Calculated properties

Formula, Space group, System, experimental value, Theory, Result
CaI2, P-3m1, -, "density 3.956 g/cm³, cohesive energy 221.3 kcal/mol, or 3.199 eV per atom", r2SCAN+rVV10, ρ_calc 4.05 g cm⁻³; formation energy ΔEcp relative to the most competing phases -704 meV/atom; cohesion energy 3.56 eV atom⁻¹
HfSn, No. 198, -, -, DFT-r2SCAN, ρ_calc 10.99 g cm⁻³; formation energy ΔEcp relative to the most competing phases 98 meV/atom; cohesion energy 5.11 eV atom⁻¹; electronic density of states at the Fermi level N(EF) 0.86 per eV per atom
Zr3GaN, No. 63, -, -, DFT-r2SCAN, ρ_calc 6.92 g cm⁻³; formation energy ΔEcp relative to the most competing phases -61 meV/atom; cohesion energy 6.13 eV atom⁻¹; electronic density of states at the Fermi level N(EF) 0.52 per eV per atom
rhodium monosilicide (RhSi), No. 14, -, "RhSi (cubic, P213): density 8.513 g/cm³", DFT-r2SCAN, ρ_calc 8.25 g cm⁻³; formation energy ΔEcp relative to the most competing phases 24 meV/atom; cohesion energy 5.88 eV atom⁻¹; electronic density of states at the Fermi level N(EF) 0.07 per eV per atom
D88 pentatitanium trisilicide, -, -, density 4.32 g/cm³ (pycnometry), DFT-r2SCAN, ρ_calc 4.38 g cm⁻³; formation energy ΔEcp relative to the most competing phases -37 meV/atom; cohesion energy 5.48 eV atom⁻¹; electronic density of states at the Fermi level N(EF) 0.49 per eV per atom
Ba3Lu4O9, R32, -, -, DFT-r2SCAN, ρ_calc 8.06 g cm⁻³; formation energy ΔEcp relative to the most competing phases 8 meV/atom; cohesion energy 6.54 eV atom⁻¹
Sc9Al3O2, No. 164, -, -, DFT-r2SCAN, ρ_calc 3.36 g cm⁻³; formation energy ΔEcp relative to the most competing phases 18 meV/atom; cohesion energy 4.95 eV atom⁻¹; electronic density of states at the Fermi level N(EF) 0.62 per eV per atom
ditungsten trinitride (W2N3), No. 12, -, -, DFT-r2SCAN, ρ_calc 12.54 g cm⁻³; cohesion energy 6.45 eV atom⁻¹; electronic density of states at the Fermi level N(EF) 0.022 per eV per atom
manganese diboride (MnB2), No. 191, no spin, MnB2 (P6/mmm): density 5.3 g/cm³, DFT-r2SCAN, ρ_calc 5.78 g cm⁻³; cohesion energy 5.18 eV atom⁻¹; electronic density of states at the Fermi level N(EF) 1.467 per eV per atom
ZrOsGe, No. 189, -, -, DFT-r2SCAN, ρ_calc 11.79 g cm⁻³; formation energy ΔEcp relative to the most competing phases 21 meV/atom; cohesion energy 6.58 eV atom⁻¹; electronic density of states at the Fermi level N(EF) 0.44 per eV per atom
Pt6Cu5Ge, No. 65, -, -, DFT-r2SCAN, ρ_calc 15.85 g cm⁻³; formation energy ΔEcp relative to the most competing phases -10 meV/atom; cohesion energy 5.04 eV atom⁻¹; electronic density of states at the Fermi level N(EF) 0.36 per eV per atom
Np2Ru3Si, No. 166, -, -, DFT-r2SCAN, ρ_calc 13.09 g cm⁻³; formation energy ΔEcp relative to the most competing phases -58 meV/atom; cohesion energy 5.96 eV atom⁻¹; electronic density of states at the Fermi level N(EF) 0.95 per eV per atom